DFT results

PBEsol gives tetragonal HgZn₄STe₄ in I-4 a CBM effective mass of 0.07 m₀.
PBEsol predicts that trigonal RbLiCdS₂ in P3m1 has a CBM effective mass of 0.21 m₀.